Simulation summary

With rVV10, we obtain for CdSn2I6 in C2/m (+1% [100] uniaxial strain, lateral dimensions fixed) a frequency of the lowest Γ-point optical mode (negative values denote imaginary frequencies) of 19.07 cm^-1.

With DFT-LDA, we obtain for MgPt6Ag in Fm-3m a speed of sound (longitudinal, polycrystalline) of 4.372 km/s, an aggregate shear-wave velocity VS of 2.062 km/s and a θD from elastic constants of 280.7 K.

Calculations on VMnIrNi in Pmmm ([100] axis strained uniaxially by +2%) with r²SCAN (remark: doubtful) yield an atomic volume of 12.8 Å3/atom.

With r2SCAN+SOC, we obtain for AuAgF6 in R-3 (remark: doubtful) a directionally averaged hole effective mass (harmonic mean) of 0.571 mₑ.